Simulation summary

dissociation of adsorbed N2H4 into adsorbed NH2NH and H on Mo(110) with 2.3 preadsorbed Cp ligands per nm², surface cell area 1.75 nm² by harmonic transition-state theory on r²SCAN+rVV10//rev-vdW-DF2 (remark: the same calculation in rev-vdW-DF2 missed its lab check on clean surfaces' barriers; the barrier may be too high, as the path starts above the reactants' lowest state; any barrier to entering the layer is left out) => log10 of the reaction probability per collision from the gas (300 °C, if the layer doesn't block it) 0.0
the reaction Al(Cp)* → Al* + (Cp)* on Al-terminated θ-CuAl2(001) precovered with 10.9 Al per nm², 1.46 nm² cell by harmonic transition-state theory on optB88-vdW//rev-vdW-DF2 (remark: the same calculation in rev-vdW-DF2 missed its lab check on clean surfaces' barriers) => log10 of the reaction probability per collision from the gas (300 °C) 0.0
decomposition of surface-bound RuO4 to surface-bound RuO3 and O on Ru(0001) already carrying 5.9 O adatoms per nm², surface cell area 1.02 nm² by harmonic transition-state theory on rev-vdW-DF2 (remark: this method missed its lab check on clean surfaces' barriers; no saddle was found on the path; may be too fast, as any rise to the separated fragments isn't counted) => log10 of the reaction probability per collision from the gas (300 °C, if the layer doesn't block it) 0.0
the reaction Rh(cod)(Cp)* → Rh(cod)* + (Cp)* on Rh(111) precovered with 5.1 O per nm², 1.57 nm² cell, cod: 1,5-cyclooctadiene by harmonic transition-state theory on RPBE//rev-vdW-DF2 (remark: any barrier to entering the layer is left out; the saddle is mainly another motion than the bond's breaking; may be too fast, as any rise to the separated fragments isn't counted) => log10 of the reaction probability per collision from the gas (300 °C, if the layer doesn't block it) -13.9
the reaction AlHF2* → AlHF* + F* on Ir(111) by harmonic transition-state theory on RPBE//rev-vdW-DF2 (remark: the barrier may be too low, as DFT didn't follow the whole path; the barrier may be far too high, as the path may not begin at the reactant's lowest pose) => log10 of the reaction probability per collision from the gas (300 °C) -10.6
dissociation of SiFI3* into SiFI2* and I* on Si-terminated hexagonal MoSi2(10-11) by harmonic transition-state theory on RPBE//rev-vdW-DF2 => log10 of the reaction probability per collision from the gas (300 °C) -13.5